Relaxed structures from a DFT study of an O vacancy near the interface of amorphous Al2O3 on monolayer WSe2

They can include metastable forms and reference structures, such as a clean host or a free molecule. Learned potentials proposed many of the starting structures, and made any amorphous part.

A reaction's end (Al64H10O99Se32W16, charge +2), relaxed in r2SCAN+rVV10:
221
Lattice="13.1978 0 0 0 11.4296 0 0 0 19.3007" pbc="T T T"
Se 0.516 0.744 1.632
Se 3.809 0.758 1.579
Se 7.129 0.767 1.6
Se 10.42 0.775 1.645
Se 2.149 3.608 1.592
Se 5.468 3.605 1.59
Se 8.767 3.623 1.631
Se 0.489 6.468 1.604
Se 3.808 6.45 1.554
Se 7.124 6.465 1.579
Se 10.411 6.494 1.64
Se 2.15 9.326 1.573
Se 5.465 9.334 1.557
Se 8.775 9.345 1.597
Se 12.053 9.347 1.61
Se 12.039 3.65 1.678
W 2.164 5.517 3.247
W 5.459 5.52 3.242
W 3.814 8.357 3.213
W 7.107 8.378 3.234
W 5.46 11.235 3.242
W 0.523 2.667 3.291
W 3.808 2.662 3.256
W 7.111 2.667 3.278
W 10.401 2.676 3.318
W 8.755 5.531 3.285
W 12.057 5.545 3.315
W 0.51 8.374 3.258
W 10.412 8.394 3.286
W 2.179 11.226 3.258
W 8.759 11.237 3.285
W 12.072 11.235 3.301
Se 0.549 0.757 4.93
Se 3.822 0.758 4.922
Se 7.092 0.754 4.932
Se 2.178 3.628 4.937
Se 5.449 3.625 4.926
Se 0.536 6.475 4.938
Se 3.813 6.469 4.901
Se 7.088 6.49 4.915
Se 2.189 9.3 4.896
Se 5.438 9.318 4.882
Se 8.736 9.317 4.921
Se 12.076 9.326 4.948
Se 10.407 0.758 4.973
Se 8.737 3.629 4.965
Se 12.073 3.626 4.975
Se 10.395 6.498 4.961
H 1.573 8.101 7.05
H 1.771 11.271 7.086
H 9.482 6.018 7.378
H 7.32 8.425 7.625
O 12.351 0.799 7.707
O 6.894 9.301 7.733
O 1.521 10.702 7.826
O 9.62 10.508 7.864
Al 10.642 0.545 8.01
O 1.415 2.383 7.963
O 9.512 5.316 8.042
O 1.418 7.84 7.973
H 9.392 1.586 8.136
O 4.241 7.535 8.096
O 6.918 6.111 8.156
O 12.139 6.273 8.174
O 7.057 3.359 8.323
O 12.145 9.178 8.322
O 6.92 0.603 8.41
O 4.361 1.962 8.376
Al 7.928 10.586 8.449
Al 12.997 2.333 8.536
O 4.379 4.824 8.498
Al 5.254 8.946 8.508
O 11.636 3.415 8.6
O 4.336 10.421 8.568
Al 13.043 10.755 8.602
Al 5.343 3.397 8.681
Al 12.962 7.637 8.675
Al 7.938 4.901 8.828
Al 11.144 5.075 8.824
Al 5.397 6.341 8.878
Al 5.182 0.501 8.996
Al 2.76 7.388 9.04
Al 2.662 2.077 9.074
Al 7.987 2.077 9.093
Al 10.6 9.591 9.113
H 10.18 3.155 9.31
Al 2.483 10.365 9.36
O 11.347 11.187 9.631
O 9.263 3.369 9.65
O 5.976 8.074 9.811
O 2.346 5.912 9.857
O 9.799 8.281 9.859
O 2.756 0.547 10.018
O 0.753 10.162 10.013
Al 3.652 4.669 10.219
O 2.963 8.761 10.187
O 8.313 10.45 10.155
O 13.196 1.779 10.256
O 2.516 3.238 10.433
O 0.173 7.494 10.424
O 5.235 3.48 10.489
O 7.67 4.941 10.635
O 10.646 5.51 10.57
O 4.987 5.977 10.643
O 5.171 0.624 10.731
O 7.707 1.639 10.73
Al 1.046 6.031 11.111
Al 11.986 0.782 11.191
O 0.114 4.491 11.233
Al 8.547 8.946 11.174
Al 9.254 4.403 11.322
Al 10.726 7.277 11.258
Al 0.03 9.262 11.38
Al 0.995 2.826 11.516
Al 5.779 7.639 11.485
Al 8.584 0.245 11.55
Al 6.061 4.715 11.608
Al 3.561 0.617 11.665
O 10.259 0.947 11.672
Al 6.164 1.719 11.732
O 11.501 8.879 11.675
O 9.112 7.428 11.952
Al 3.048 8.704 12
O 6.923 8.912 12.05
O 10.529 3.489 12.159
Al 11.811 4.717 12.189
O 12.665 10.858 12.246
O 3.656 10.38 12.413
O 1.919 1.04 12.54
O 2.047 6.234 12.485
O 1.357 8.892 12.534
O 9.145 10.09 12.47
O 6.622 3.27 12.645
O 6.49 6.341 12.627
O 11.697 6.476 12.612
O 4.422 7.803 12.627
O 7.097 0.362 12.69
O 12.583 1.857 12.676
O 4.396 1.853 12.795
O 4.555 4.786 13.029
O 1.856 3.483 13.07
O 8.796 5.103 13.107
Al 10.879 10.016 13.079
Al 10.63 1.921 13.244
Al 8.135 6.746 13.167
Al 0.372 0.527 13.496
O 8.79 2.213 13.735
Al 2.686 5.141 13.711
Al 7.296 9.666 13.655
O 12.305 4.316 13.837
Al 5.05 6.481 13.808
Al 2.816 1.974 13.905
Al 5.308 3.248 13.953
O 10.835 0.089 14.068
Al 8.177 3.826 14.13
Al 3.984 10.392 14.152
Al 7.633 1.001 14.265
Al 11.832 7.073 14.265
Al 1.218 8.975 14.286
Al 0.561 3.57 14.394
O 7.914 8.03 14.354
O 11.004 8.697 14.364
O 5.611 9.948 14.651
O 0.535 10.56 14.701
O 3.608 6.233 14.824
O 2.917 9.11 14.842
O 7.989 10.812 14.831
O 3.383 0.473 14.879
O 1.013 1.88 14.861
O 6.625 4.332 14.879
O 0.236 7.644 14.926
O 6.22 1.819 14.972
O 11.026 2.342 14.991
O 3.746 3.205 14.954
O 1.488 4.922 15.059
Al 11.28 4.07 15.316
O 11.079 5.933 15.421
O 5.888 6.957 15.469
Al 10.691 0.67 15.753
O 9.325 4.143 15.758
Al 7.592 7.648 16.097
Al 10.602 8.987 16.119
O 12.851 3.632 16.241
O 8.929 1.22 16.3
Al 4.426 6.448 16.348
Al 5.799 10.144 16.446
O 12.306 0.559 16.539
O 9.453 7.738 16.52
Al 0.243 10.595 16.539
Al 6.643 4.722 16.592
Al 9.673 5.972 16.637
O 9.983 10.521 16.599
Al 8.272 10.885 16.579
Al 3.261 0.528 16.658
Al 6.119 1.765 16.742
Al 0.369 1.881 16.674
Al 3.662 3.482 16.717
Al 0.939 4.829 16.724
Al 3.064 8.968 16.667
Al 0.22 7.822 16.761
O 7.822 5.986 16.884
O 12.194 9.095 16.867
O 7.216 9.211 16.859
Al 8.963 2.819 16.977
O 4.87 4.81 16.999
O 1.379 9.178 16.992
O 4.103 10.392 16.976
O 6.638 0.148 17.119
O 1.56 0.502 17.084
O 4.371 1.878 17.181
O 7.179 3.123 17.289
O 2.05 3.591 17.334
O 3.777 7.615 17.373
O 0.389 6.279 17.46
O 10.268 2.837 18.122
O 10.535 5.408 18.054
H 11.439 5.739 18.139
H 10.458 3.79 18.328
O 12.878 2.192 18.407
H 11.886 2.364 18.356
H 0.073 2.89 18.95

A reaction's end (Al64H10O99Se32W16, charge +2), relaxed in r2SCAN+rVV10:
221
Lattice="13.1978 0 0 0 11.4296 0 0 0 19.3007" pbc="T T T"
Se 0.555 0.717 1.633
Se 3.852 0.728 1.581
Se 7.172 0.737 1.606
Se 2.191 3.577 1.594
Se 5.512 3.574 1.595
Se 8.809 3.592 1.643
Se 0.531 6.437 1.607
Se 3.851 6.419 1.557
Se 7.168 6.432 1.584
Se 10.453 6.463 1.646
Se 2.191 9.295 1.573
Se 5.507 9.302 1.559
Se 8.816 9.315 1.601
Se 12.095 9.318 1.614
Se 10.459 0.746 1.658
Se 12.076 3.619 1.689
W 5.501 5.489 3.246
W 3.855 8.327 3.215
W 7.147 8.345 3.238
W 5.502 11.204 3.245
W 0.566 2.638 3.295
W 3.85 2.632 3.258
W 7.152 2.635 3.287
W 10.441 2.646 3.333
W 2.207 5.486 3.25
W 8.798 5.501 3.294
W 12.1 5.516 3.321
W 0.552 8.344 3.261
W 10.453 8.365 3.29
W 2.221 11.195 3.257
W 8.796 11.203 3.294
W 12.114 11.204 3.307
Se 0.595 0.727 4.931
Se 3.863 0.727 4.923
Se 7.13 0.722 4.939
Se 2.222 3.598 4.94
Se 5.488 3.595 4.931
Se 0.581 6.446 4.941
Se 3.856 6.439 4.904
Se 7.128 6.459 4.923
Se 2.232 9.272 4.897
Se 5.478 9.286 4.884
Se 8.773 9.281 4.927
Se 10.445 0.72 4.985
Se 8.776 3.601 4.977
Se 12.118 3.597 4.982
Se 10.44 6.472 4.964
Se 12.119 9.294 4.952
H 1.548 8.046 7.05
H 1.755 11.214 7.059
H 9.42 6.195 7.372
O 12.352 0.782 7.688
H 7.304 8.408 7.675
O 6.879 9.287 7.757
O 9.596 10.457 7.85
O 1.506 10.68 7.825
Al 10.633 0.47 7.911
O 1.428 2.403 7.959
O 9.467 5.445 7.976
O 1.394 7.809 7.978
H 9.475 1.591 8.127
O 4.223 7.521 8.109
O 6.896 6.101 8.168
O 12.143 6.201 8.208
O 7.04 3.364 8.282
O 12.12 9.134 8.323
O 6.935 0.616 8.397
O 4.358 1.96 8.372
Al 13.027 2.271 8.515
O 4.364 4.8 8.535
Al 5.235 8.936 8.525
Al 7.91 10.592 8.451
O 11.622 3.421 8.566
O 4.333 10.423 8.572
Al 13.026 10.71 8.601
Al 5.351 3.386 8.697
Al 12.941 7.592 8.684
Al 7.948 4.891 8.827
Al 11.004 5.126 8.843
Al 5.383 6.328 8.899
Al 5.206 0.503 8.974
H 10.774 3.064 8.975
Al 2.674 2.08 9.077
Al 8.081 2.184 9.081
Al 2.74 7.379 9.051
Al 10.578 9.568 9.124
Al 2.479 10.367 9.359
O 9.267 3.529 9.521
O 11.344 11.162 9.596
O 5.95 8.059 9.829
O 2.323 5.905 9.869
O 9.768 8.266 9.868
O 2.733 0.549 10.018
O 0.744 10.148 10.009
O 13.156 1.781 10.23
Al 3.627 4.668 10.24
O 2.953 8.761 10.185
O 8.305 10.453 10.154
O 2.508 3.229 10.446
O 0.155 7.487 10.433
O 5.277 3.436 10.516
O 7.633 4.984 10.649
O 10.621 5.538 10.581
O 5.163 0.646 10.709
O 7.747 1.696 10.699
O 4.959 5.958 10.661
Al 1.018 6.018 11.121
Al 11.97 0.764 11.178
Al 9.232 4.356 11.231
O 0.082 4.477 11.23
Al 8.52 8.952 11.184
Al 10.7 7.285 11.281
Al 0.017 9.255 11.379
Al 8.562 0.263 11.53
Al 0.965 2.812 11.534
Al 5.763 7.642 11.505
Al 6.058 4.736 11.617
Al 3.561 0.633 11.658
O 10.251 0.931 11.658
Al 6.156 1.794 11.655
O 11.48 8.888 11.668
O 9.096 7.451 11.98
Al 3.038 8.719 11.997
O 10.503 3.472 12.118
O 6.896 8.924 12.057
Al 11.774 4.714 12.187
O 12.664 10.857 12.231
O 3.648 10.392 12.406
O 1.901 1.048 12.529
O 2.019 6.217 12.493
O 1.347 8.889 12.532
O 9.114 10.101 12.478
O 7.065 0.414 12.629
O 12.579 1.858 12.648
O 6.472 6.35 12.647
O 11.688 6.477 12.614
O 4.397 7.802 12.634
O 6.632 3.293 12.665
O 4.371 1.88 12.787
O 4.538 4.785 13.033
O 1.828 3.483 13.076
O 8.794 5.095 13.108
Al 10.85 10.011 13.079
Al 10.61 1.918 13.231
Al 8.131 6.726 13.177
Al 0.355 0.524 13.489
O 8.775 2.202 13.742
Al 2.661 5.136 13.724
Al 7.289 9.639 13.671
O 12.268 4.303 13.83
Al 5.029 6.48 13.821
Al 2.793 1.98 13.898
Al 5.276 3.247 13.949
O 10.835 0.089 14.053
Al 8.115 3.812 14.074
Al 3.972 10.397 14.148
Al 7.574 1.007 14.208
Al 11.823 7.066 14.269
Al 1.206 8.972 14.283
Al 0.528 3.571 14.398
O 7.901 8.02 14.362
O 10.989 8.688 14.358
O 5.596 9.946 14.648
O 0.519 10.556 14.694
O 3.589 6.224 14.837
O 2.904 9.114 14.839
O 7.957 10.841 14.808
O 3.365 0.479 14.87
O 0.982 1.876 14.854
O 6.598 4.336 14.884
O 0.226 7.643 14.926
O 6.19 1.825 14.961
O 11.014 2.334 14.977
O 3.716 3.212 14.956
O 1.453 4.925 15.06
Al 11.246 4.064 15.315
O 11.075 5.932 15.428
O 5.866 6.965 15.477
Al 10.671 0.664 15.742
O 9.326 4.147 15.779
Al 7.578 7.643 16.107
Al 10.586 8.969 16.112
O 12.828 3.626 16.241
O 8.942 1.215 16.338
Al 4.41 6.447 16.36
Al 5.784 10.146 16.443
O 12.282 0.546 16.535
O 9.436 7.725 16.52
Al 0.223 10.588 16.531
Al 3.242 0.533 16.649
Al 6.631 4.716 16.596
Al 9.658 5.957 16.637
O 9.961 10.504 16.561
Al 8.258 10.902 16.56
Al 6.103 1.769 16.734
Al 0.334 1.87 16.664
Al 3.644 3.488 16.721
Al 0.915 4.828 16.729
Al 3.049 8.971 16.664
Al 0.204 7.819 16.76
O 7.207 9.219 16.847
O 7.801 5.984 16.894
O 12.176 9.088 16.864
Al 8.959 2.822 16.987
O 4.858 4.81 17.008
O 1.363 9.177 16.989
O 4.087 10.397 16.97
O 6.621 0.153 17.108
O 1.54 0.502 17.075
O 4.353 1.881 17.176
O 7.168 3.118 17.287
O 2.038 3.61 17.346
O 3.758 7.619 17.379
O 0.366 6.278 17.466
O 10.264 2.854 18.138
O 10.524 5.424 18.066
H 11.43 5.756 18.134
H 10.452 3.81 18.335
O 12.855 2.177 18.404
H 11.863 2.367 18.354
H 0.064 2.871 18.941

A reaction's end (Al64H10O99Se32W16, charge +2), relaxed in r2SCAN+rVV10:
221
Lattice="13.1978 0 0 0 11.4296 0 0 0 19.3007" pbc="T T T"
Se 4.107 1.095 1.522
Se 7.42 1.099 1.531
Se 2.452 3.945 1.533
Se 5.761 3.941 1.533
Se 0.798 6.808 1.548
Se 4.115 6.786 1.502
Se 7.422 6.796 1.522
Se 2.455 9.666 1.515
Se 5.764 9.665 1.5
Se 9.067 9.669 1.535
Se 12.347 9.679 1.543
Se 0.823 1.082 1.581
Se 10.704 1.095 1.574
Se 9.05 3.962 1.57
Se 12.342 3.983 1.594
Se 10.706 6.826 1.569
W 2.485 0.132 3.203
W 5.758 0.141 3.182
W 9.047 0.135 3.217
W 12.354 0.137 3.228
W 0.815 3.014 3.228
W 4.104 2.996 3.202
W 7.403 2.995 3.214
W 10.696 3.005 3.237
W 2.476 5.848 3.192
W 5.762 5.853 3.19
W 9.055 5.864 3.225
W 12.347 5.873 3.241
W 0.809 8.723 3.196
W 4.117 8.694 3.161
W 7.404 8.707 3.18
W 10.706 8.722 3.224
Se 0.833 6.814 4.85
Se 4.121 6.804 4.847
Se 2.489 9.644 4.833
Se 5.744 9.658 4.828
Se 0.836 1.096 4.86
Se 4.126 1.091 4.867
Se 7.39 1.086 4.873
Se 10.683 1.095 4.896
Se 2.473 3.959 4.884
Se 5.749 3.955 4.871
Se 9.036 3.951 4.892
Se 12.356 3.958 4.904
Se 7.392 6.818 4.868
Se 10.696 6.824 4.904
Se 9.029 9.652 4.865
Se 12.366 9.661 4.885
H 12.878 0.624 6.71
H 1.866 10.389 6.948
H 1.243 7.3 7.046
H 9.513 6.068 7.382
O 12.484 0.471 7.602
H 7.315 8.367 7.783
O 6.888 9.249 7.815
O 9.388 5.295 7.94
O 1.52 10.34 7.851
O 9.638 10.698 7.92
O 1.41 2.308 7.965
O 1.164 7.446 8.009
H 9.176 1.546 8.075
O 4.116 7.461 8.133
Al 10.686 0.871 8.206
O 6.799 6.102 8.171
O 6.98 3.363 8.316
O 6.829 0.574 8.396
O 4.308 1.887 8.403
O 11.391 2.672 8.402
O 12.02 5.663 8.408
O 12.012 8.88 8.381
Al 7.907 10.637 8.441
Al 5.203 8.857 8.526
Al 13.06 2.199 8.621
O 4.295 4.723 8.57
O 4.284 10.33 8.618
Al 13.028 10.368 8.577
Al 5.295 3.314 8.735
Al 12.699 7.193 8.743
Al 7.855 4.912 8.844
Al 10.744 4.538 8.912
Al 5.285 6.271 8.928
Al 5.15 0.421 9
Al 2.608 7.262 9.047
Al 2.641 1.98 9.108
Al 8.053 2.208 9.101
Al 10.515 9.61 9.08
Al 2.458 10.236 9.416
O 9.223 3.571 9.564
O 11.449 11.166 9.58
O 5.86 7.973 9.847
O 2.242 5.801 9.925
O 9.717 8.295 9.856
O 2.667 0.443 10.032
O 0.701 10.018 10.05
O 2.852 8.618 10.211
O 8.248 10.431 10.161
O 13.186 1.715 10.305
Al 3.558 4.59 10.276
O 2.467 3.132 10.476
O 13.165 7.317 10.481
O 5.225 3.355 10.552
O 5.092 0.585 10.735
O 7.7 1.678 10.705
O 7.538 4.958 10.675
O 10.542 5.417 10.654
O 4.876 5.881 10.692
Al 11.961 0.688 11.216
Al 0.925 5.91 11.168
Al 8.463 8.906 11.162
Al 9.135 4.338 11.308
O 0.011 4.362 11.28
Al 10.655 7.201 11.28
Al 13.124 9.164 11.416
Al 8.497 0.222 11.53
Al 5.688 7.58 11.527
O 10.211 0.836 11.645
Al 6.09 1.759 11.648
Al 0.943 2.73 11.587
Al 5.982 4.681 11.649
Al 3.494 0.555 11.682
O 11.393 8.824 11.723
O 9.023 7.381 11.942
Al 2.939 8.595 12.023
O 6.833 8.858 12.051
O 10.4 3.384 12.168
Al 11.673 4.638 12.198
O 12.636 10.78 12.257
O 3.542 10.299 12.411
O 1.832 0.997 12.55
O 1.941 6.151 12.529
O 9.015 10.033 12.507
O 6.997 0.368 12.618
O 1.252 8.777 12.561
O 12.499 1.771 12.696
O 6.568 3.237 12.691
O 6.397 6.293 12.674
O 11.602 6.402 12.657
O 4.326 7.731 12.665
O 4.297 1.813 12.814
O 1.771 3.42 13.117
O 4.467 4.717 13.058
O 8.709 5.042 13.132
Al 10.749 9.924 13.113
Al 10.542 1.837 13.248
Al 8.064 6.684 13.166
Al 0.291 0.447 13.524
Al 7.251 9.582 13.656
O 8.698 2.129 13.773
O 12.189 4.227 13.849
Al 2.59 5.069 13.758
Al 4.96 6.414 13.848
Al 2.73 1.912 13.927
Al 5.204 3.179 13.971
O 10.749 0.011 14.067
Al 8.042 3.746 14.1
Al 7.481 0.943 14.205
Al 3.889 10.31 14.153
Al 11.742 6.987 14.304
Al 1.122 8.888 14.311
Al 0.452 3.503 14.426
O 7.84 7.96 14.368
O 10.907 8.61 14.395
O 5.52 9.88 14.645
O 0.449 10.476 14.727
O 7.872 10.786 14.82
O 3.285 0.396 14.883
O 0.91 1.805 14.881
O 6.521 4.267 14.909
O 3.52 6.155 14.865
O 2.822 9.033 14.86
O 6.108 1.756 14.977
O 10.934 2.253 15.005
O 3.645 3.144 14.985
O 0.143 7.565 14.967
O 1.377 4.859 15.092
Al 11.168 3.986 15.327
O 11.001 5.852 15.471
O 5.793 6.904 15.5
Al 10.589 0.584 15.759
O 9.242 4.077 15.79
Al 7.502 7.576 16.115
Al 10.509 8.891 16.146
O 12.751 3.554 16.26
O 8.875 1.137 16.381
Al 4.339 6.379 16.387
Al 5.708 10.079 16.436
O 9.354 7.651 16.544
O 12.201 0.462 16.553
Al 6.553 4.644 16.62
O 9.879 10.426 16.574
Al 0.146 10.508 16.561
Al 8.178 10.834 16.573
Al 3.161 0.457 16.663
Al 6.022 1.696 16.748
Al 0.245 1.792 16.686
Al 3.565 3.418 16.748
Al 9.575 5.886 16.665
Al 2.971 8.897 16.684
Al 0.835 4.755 16.758
Al 0.125 7.741 16.799
O 7.72 5.914 16.917
O 12.097 9.01 16.905
O 7.129 9.153 16.852
Al 8.877 2.751 16.995
O 4.781 4.741 17.036
O 1.286 9.1 17.024
O 4.011 10.322 16.982
O 6.539 0.082 17.121
O 1.459 0.43 17.102
O 4.272 1.807 17.193
O 7.088 3.044 17.305
O 1.96 3.54 17.378
O 3.676 7.545 17.404
O 0.279 6.198 17.506
O 10.185 2.82 18.141
O 10.428 5.384 18.119
H 11.346 5.688 18.151
H 11.719 2.308 18.322
H 10.366 3.781 18.332
O 12.716 2.117 18.409
H 13.09 2.855 18.912

A reaction's end (Al64H10O99Se32W16, charge +2), relaxed in r2SCAN+rVV10:
221
Lattice="13.1978 0 0 0 11.4296 0 0 0 19.3007" pbc="T T T"
Se 0.969 1.223 1.539
Se 4.25 1.24 1.495
Se 7.56 1.244 1.498
Se 10.846 1.227 1.548
Se 2.6 4.085 1.503
Se 5.906 4.087 1.505
Se 9.193 4.101 1.543
Se 4.263 6.932 1.478
Se 7.564 6.937 1.494
Se 0.949 6.952 1.509
Se 10.848 6.963 1.523
Se 2.601 9.812 1.487
Se 5.905 9.809 1.471
Se 9.207 9.809 1.498
Se 12.495 9.822 1.507
Se 12.492 4.113 1.564
W 4.261 8.841 3.135
W 7.547 8.85 3.148
W 2.618 0.284 3.174
W 5.902 0.285 3.151
W 9.188 0.276 3.179
W 12.507 0.281 3.197
W 0.97 3.136 3.195
W 4.252 3.141 3.173
W 7.546 3.138 3.185
W 10.834 3.136 3.204
W 2.621 5.99 3.159
W 5.907 5.995 3.165
W 9.203 6.005 3.192
W 12.492 6.02 3.195
W 0.953 8.867 3.161
W 10.851 8.86 3.182
Se 4.265 1.234 4.836
Se 7.536 1.228 4.842
Se 5.895 4.097 4.845
Se 0.975 6.957 4.807
Se 4.264 6.95 4.821
Se 7.541 6.962 4.838
Se 2.627 9.795 4.805
Se 5.892 9.807 4.798
Se 9.178 9.794 4.826
Se 12.507 9.806 4.849
Se 0.969 1.229 4.854
Se 10.832 1.219 4.861
Se 2.616 4.098 4.852
Se 9.183 4.092 4.861
Se 12.505 4.099 4.85
Se 10.845 6.966 4.866
H 1.382 7.357 6.993
H 1.862 10.532 6.951
H 12.264 3.911 7.472
H 9.4 6.239 7.522
O 12.296 0.52 7.754
H 7.219 8.213 7.816
O 6.8 9.103 7.81
O 1.52 10.372 7.842
O 1.414 2.163 7.985
O 9.343 5.383 7.958
O 1.252 7.456 7.955
O 9.562 10.289 8.024
Al 10.595 0.255 8.198
H 9.501 1.467 8.159
O 11.854 3.379 8.183
O 6.755 6.042 8.181
O 4.083 7.398 8.219
O 7.025 3.283 8.287
O 12.054 8.925 8.333
O 6.912 0.486 8.362
O 4.343 1.81 8.405
Al 13.012 2.023 8.518
O 11.889 5.98 8.45
Al 7.853 10.416 8.499
Al 13.02 10.435 8.524
O 4.311 4.626 8.562
Al 5.158 8.79 8.598
O 4.291 10.297 8.637
Al 5.332 3.237 8.709
Al 12.817 7.343 8.729
Al 7.84 4.862 8.815
Al 10.744 4.742 8.919
Al 5.242 6.19 8.933
Al 5.215 0.359 9.001
Al 8.129 2.119 9.033
Al 2.661 1.91 9.106
Al 2.56 7.236 9.141
Al 10.597 9.288 9.399
Al 2.448 10.233 9.411
O 9.322 3.508 9.468
O 11.257 11.002 9.74
O 9.347 8.133 9.818
O 2.309 5.701 9.936
O 5.863 7.951 9.925
O 0.673 10.096 10.039
O 2.671 0.41 10.075
O 2.86 8.638 10.247
O 7.999 10.381 10.235
O 12.996 1.699 10.272
Al 3.586 4.48 10.271
O 0.358 7.356 10.382
O 2.439 3.06 10.476
O 5.236 3.288 10.539
O 5.104 0.554 10.739
O 7.733 1.688 10.659
O 7.552 4.846 10.65
O 10.47 5.381 10.659
O 4.886 5.806 10.697
O 11.438 8.607 10.951
Al 11.831 0.602 11.216
Al 0.99 5.854 11.151
Al 10.462 7.125 11.187
Al 8.329 8.875 11.212
Al 9.124 4.2 11.26
O 13.173 4.366 11.257
Al 13.142 9.058 11.288
Al 8.471 0.173 11.514
Al 0.857 2.7 11.522
Al 6.134 1.74 11.594
Al 5.989 4.631 11.635
Al 5.643 7.532 11.578
Al 3.498 0.507 11.702
O 10.128 0.889 11.687
O 8.984 7.402 12.069
Al 2.914 8.58 12.057
O 10.406 3.378 12.179
Al 11.648 4.669 12.185
O 6.755 8.832 12.191
O 12.343 10.548 12.308
O 9.161 10.02 12.352
O 3.553 10.26 12.464
O 6.993 0.396 12.59
O 1.761 0.874 12.581
O 1.907 6.121 12.565
O 11.575 6.469 12.576
O 1.208 8.799 12.556
O 12.438 1.647 12.694
O 6.521 3.2 12.692
O 6.364 6.229 12.692
O 4.278 7.665 12.703
O 4.204 1.776 12.835
O 1.683 3.353 13.089
O 4.403 4.658 13.056
O 8.67 4.991 13.14
Al 8.023 6.622 13.227
Al 10.711 10.051 13.194
Al 10.476 1.84 13.269
Al 0.236 0.403 13.557
O 8.647 2.128 13.796
O 12.148 4.25 13.833
Al 2.549 5.004 13.761
Al 2.644 1.858 13.924
Al 5.128 3.108 13.95
Al 4.913 6.317 13.87
Al 6.99 9.428 13.851
O 10.63 0.07 14.14
Al 7.968 3.724 14.109
Al 7.45 0.906 14.193
Al 3.794 10.282 14.214
Al 11.679 6.985 14.255
O 10.864 8.632 14.332
Al 1.038 8.87 14.303
Al 0.385 3.47 14.414
O 7.739 7.875 14.449
O 0.356 10.449 14.746
O 5.397 9.795 14.767
O 7.784 10.712 14.789
O 3.21 0.364 14.929
O 0.836 1.776 14.892
O 6.439 4.238 14.91
O 3.466 6.097 14.878
O 2.723 9.007 14.895
O 6.053 1.705 14.963
O 10.878 2.28 15.017
O 3.567 3.105 14.976
O 0.066 7.545 14.955
O 1.334 4.805 15.088
Al 11.107 4.005 15.315
O 10.914 5.867 15.416
O 5.732 6.82 15.56
Al 10.519 0.625 15.816
O 9.173 4.081 15.801
Al 10.428 8.881 16.118
O 12.674 3.555 16.248
Al 7.431 7.515 16.198
O 8.772 1.124 16.356
Al 4.248 6.337 16.41
O 9.294 7.628 16.55
O 12.134 0.472 16.583
Al 6.46 4.634 16.621
Al 5.603 10.028 16.567
O 9.798 10.415 16.568
Al 0.061 10.501 16.589
Al 8.095 10.808 16.556
Al 3.08 0.432 16.706
Al 5.95 1.668 16.733
Al 0.207 1.805 16.716
Al 3.479 3.373 16.739
Al 0.767 4.724 16.745
Al 9.521 5.859 16.666
Al 2.867 8.871 16.723
Al 0.036 7.72 16.791
O 12.008 8.992 16.88
O 7.053 9.113 16.89
Al 8.783 2.744 16.987
O 7.665 5.868 16.974
O 6.465 0.051 17.129
O 1.379 0.404 17.126
O 4.682 4.698 17.054
O 1.186 9.079 17.057
O 3.906 10.292 17.055
O 4.204 1.776 17.195
O 7 3.024 17.29
O 1.851 3.445 17.346
O 3.6 7.521 17.415
O 0.222 6.175 17.485
O 10.094 2.775 18.125
O 10.426 5.341 18.075
H 11.337 5.665 18.126
H 11.654 2.279 18.326
H 10.309 3.73 18.308
O 12.653 2.134 18.42
H 12.987 2.884 18.937
